First-principles data

DFT-LDA predicts that a Bi atom occupying a Sn lattice site (Bi_Sn) in HfO8Si2Sn [I-4m2] (site fraction 1/4) (remark: doubtful: it includes the strain energy of another functional's geometry) has a substitution energy of 2.43 eV.